{"compound": "the aqueous cleavage of the Si-O bond of Si(NH2)3-OSiH3 (a cluster model of silicon oxynitride) by H3PO4 with H3O⁺", "system": "3 further explicit waters, etchant at 1 mol/L, its parts already together, associative path", "method": "ωB97M-V/SMD//B3LYP-D4", "remark": "this method missed its lab check", "Gibbs energy of the third intermediate relative to the separated reactants (adduct, 25 °C) [kJ/mol]": -140.0, "Gibbs energy of the fourth transition state relative to the separated reactants (Si-O breaks and H transfer, 25 °C) [kJ/mol]": -63.4, "Gibbs energy of the product complex relative to the separated reactants (25 °C) [kJ/mol]": -82.2}
{"compound": "attack of H3PO4 on SiF3-OSn(OH)3 (a cluster representing tin silicate) that breaks the Si–O bond in water", "system": "extra explicit waters: 3, etchant: 1 M, mechanism: associative", "method": "PBE0-D3(BJ)/SMD//B3LYP-D4", "remark": "this method missed its lab check; includes the metal's uptake of water; the metal may hold too few waters; forms with a further bridge, which can be much lower, were left out", "Gibbs energy of the third intermediate relative to the separated reactants (adduct, 25 °C) [kJ/mol]": -28.3, "Gibbs energy of the fourth intermediate relative to the separated reactants (adduct, 25 °C) [kJ/mol]": -25.1, "Gibbs energy of the fifth transition state relative to the separated reactants (Si-O breaks, 25 °C) [kJ/mol]": -0.2, "Gibbs energy of the product complex relative to the separated reactants (25 °C) [kJ/mol]": -27.1}